First-principles data

| Crystal | Space group | Case | Functional | Remark | Result |
|---|---|---|---|---|---|
| CaSO | Imm2 | - | MACE-MPA-0 (machine-learned potential) | doubtful: it relaxed to a cell whose proportions differ from the given one's by over 8% | mixing energy relative to CaO2 and CaS2 in the Immm structure -143.6 meV/atom |
| Sn6Ru4Ca | I-42m | - | HSE06 | - | DOS near E_F (about ±0.4 eV) 0.379 states/eV per atom |
| ScRhSi3 | Cmmm | (100) surface, 5.9 Å film | HSE12s | - | calculated energy gap 0.00 eV |
| TiSr5BaO8 | Immm | far configuration | WC | doubtful: it includes the strain energy of another functional's geometry | E_int of the pair (< 0 for attraction) -0.056 eV |
| RbLiZnS2 | I-4m2 | - | r2SCAN | - | average electron effective mass 0.28 m_e |
| Zr8NO2 | P-3m1 | (10-10) surface, 17.5 Å film | r2SCAN | - | average nearest-neighbor distance 2.119 Å; film thickness t from the outermost nuclear positions 15.86 Å; minimum distance between any two atoms 2.082 Å |
| Sr2CaMoO6 | P21/c | Ta substituting for Mo, 1 in 4 | OFR2 | - | M_tot per cell 1.001 Bohr magnetons; max. atomic spin moment m_s 0.157 Bohr magnetons |
| BaCaGe | Pnma | - | HSE06 | - | calculated energy gap 0.69 eV |
| CdHg3S2Te2 | Cm | - | PET-OMat-S (machine-learned potential) | - | atomic volume 31.6 Å³ per atom |
| MoRu2 | - | (0001) film, about 13 Å thick | PBEsol | - | a-axis length 2.727 Å; average nearest-neighbor distance 2.591 Å; thickness t measured between outermost atomic centres 10.71 Å |
| silver tetraiodozincate (Ag2ZnI4) | Pmn21 | cadmium atom occupying a zinc lattice site, 1 in every 4 substituted | r2SCAN | - | substitutional energy -0.04 eV |
| scheelite-type scandium vanadate | - | chromium atom occupying a vanadium lattice site, 1 in every 4 substituted | r2SCAN | doubtful | substitutional energy 2.58 eV |